Sc5PdNi4 (space group P4/mmm), (110) surface plane, t_film = 4.5 Å / DFT (r2SCAN) / surface energy 1.3 J/m2
Zr2AuZn (space group I4/mmm), neutral Zr self-interstitial, 32 atoms per supercell / r2SCAN+SOC / density of states within about 0.4 eV of the Fermi level 0.809 states/eV per atom
SnGe4Si (space group Cm), (010) surface, 6.1 Å film, hydrogen-capped / GAM (remark: doubtful: it includes the strain energy of another functional's geometry) / surface energy relative to the bulk and H2 molecules 0.250 J/m²
Ruddlesden-Popper Ba2ZrO4 (space group I4/mmm), W substituting for Zr, 1 in 5 / hybrid DFT (HSE06) (remark: doubtful: differences from other cells or methods may come from unequal k-meshes, smearings or other settings) / largest spin moment on one atom 1.413 μB
AgIn5Sb (space group I4mm) / DFT (r2SCAN) / computed band gap 0.0 eV
Ti5WMn4 (space group P4/mmm), (110) surface plane, t_film = 8.4 Å / DFT (PBEsol) / mean distance to the nearest neighbour 2.495 Å / distance between the film's outermost nuclei 6.412 Å / shortest distance between two atoms 2.439 Å
K4In3GaS8 (space group P1) / MACE-MPA-0 (machine-learned potential) / bulk modulus 24 GPa
layered perovskite SRO214, (100) surface plane, t_film = 7.7 Å / hybrid DFT (HSE06) / work function 3.6 eV
Al3AsSb2 (space group I-4m2) / hybrid DFT (HSE06) / lattice constant a 4.251 Å / lattice constant c 18.00 Å / density 4.079 g/cm³ / mean distance to the nearest neighbour 2.582 Å / shortest distance between two atoms 2.519 Å
scheelite-type lithium scandium tetrafluoride, (001) surface plane, t_film = 12.5 Å / DFT (PBEsol) / surface energy 0.4 J/m2
CaCu4Zn2, (101) thin film, approximately 8 Å thick, indexed in the ordered unit cell, with Au on the outermost Cu sites / DFT (PBEsol) (remark: doubtful) / density of states within about 0.2 eV of the Fermi level 0.346 states/eV per atom
B19 TiAu, (100) surface plane, t_film = 13.8 Å / AM05 (remark: doubtful) / work function 3.9 eV
In7P6As (space group Cm) / DFT (PBEsol) / bulk modulus 65 GPa
VNi5 (space group Cmmm), neutral Ni vacancy (site 2 of 3), 36-atom cell, Ni-rich / hybrid DFT (HSE06) (remark: doubtful: it includes the strain energy of another functional's geometry) / defect formation energy 1.5 eV
Pt3CuAl8 (space group C2/m), substitutional Au on the Pt site (site 2 of 2), 1 of 9 replaced / DFT (PBEsol) / lattice constant a 7.189 Å / lattice constant b 4.150 Å / lattice constant c 13.76 Å / mean distance from the doped site to its 8 nearest neighbours 2.606 Å / change in volume per atom 0.473 %
Au4InSb (space group P2/c) / DFT (r2SCAN) / density of states within about 0.4 eV of the Fermi level 0.343 states/eV per atom